Simulation summary

## BeO in the B4 (wurtzite) structure, stress-free, uniform polarization reversal through the layered hexagonal structure
PBEsol results
spontaneous polarisation along c, taken as half the switched charge: 123.8 μC cm⁻²

## polar orthorhombic (Pca21) ZrO2, (101) film at -1% biaxial strain, uniform polarization reversal with the polar and spacer layers swapping roles
LDA results
remark: not checked against measurements
spontaneous polarisation along c, taken as half the switched charge: 58.8 μC cm⁻²

## wurtzite-type BeO with zinc substituted on 33.3% of the cation sites, zero stress, single Be₃₂Zn₁₆O₄₈ SQS, homogeneous polarization switching via the nonpolar h-BN-like phase
LDA results
spontaneous polarisation along c, taken as half the switched charge: 111.5 μC cm⁻²

## wurtzite-type AlN with yttrium substituted on 33.3% of the cation sites, film orientation (0001), biaxial strain +2%, one Al₃₂Y₁₆N₄₈ SQS, switching path: uniform, via layered hexagonal
r2SCAN results
spontaneous polarisation along c, taken as half the switched charge: 94.5 μC cm⁻²

## o-Hf₀.₅Zr₀.₅O₂ (Pca2₁, polar), (101)-oriented film at -3% epitaxial strain, biaxial, one Hf₁₆Zr₁₆O₆₄ special quasirandom structure, uniform switching in which polar layers become spacers and vice versa
PBEsol results
remark: not checked against measurements
spontaneous polarisation along c, taken as half the switched charge: 60.6 μC cm⁻²